Simulation summary

RbSbF5 [P1] by r2SCAN+rVV10 -> formation energy -2.77 eV per atom
α-molybdenum digermanide, (102) face by r2SCAN -> surface energy 1.62 J/m²
Sr₁₆Ge₇O₂₈(PO₄) [P1] by r2SCANh -> density 4.89 g/cm³, energy above competing phases 43 meV/atom
Bi2O2Te [I4/mmm] by r2SCAN+rVV10 -> density 9.58 g/cm³, energy above competing phases -32 meV/atom, cohesive energy 3.68 eV/atom